[TPSS] trigonal InGa₂Al₃P₆ [P31m, No. 157] (remark: doubtful: it includes the strain energy of another functional's geometry): alloy formation enthalpy from the P3m1 parent compounds InAlP₂ and GaAlP₂ = -5.590 meV/atom